First-principles data

r²SCAN predicts that CaNi2In5 in Immm has a wavelength (dip in reflectance) of 510 nm and a reflectance (dip in reflectance) of 53 %.